DFT results

When F6FeSr (space group R-3m, no. 166) is calculated with DFT (r2SCAN), the mean spins with what they induce (Fe) is 3.98 μB.

When In6GaBi2 (space group Amm2) is calculated with r2SCAN+rVV10, the plasma frequency is 5.34 eV, the rms Fermi velocity is 8.34 ×10⁵ m/s, the resistivity times mean free path is 15.4 ×10⁻¹⁶ Ω m², the lowest plasma frequency is 5.19 eV, the highest plasma frequency is 5.47 eV and the resistivity times mean free path along best axis is 15.1 ×10⁻¹⁶ Ω m².

When Y3Ir2Si3 (space group Cmcm) is calculated with DFT (r2SCAN), the mean interband ε2 from 800 to 2500 nm is 22.

We ran r2SCAN+rVV10 on C14H18Br2HgN2 (space group P-1, no. 2) and found that its energy above hull is 159 meV/atom, its cohesive energy is 4.54 eV/atom, its density is 2.39 g/cm³ and its formation energy with spin-orbit coupling is -0.122 eV/atom.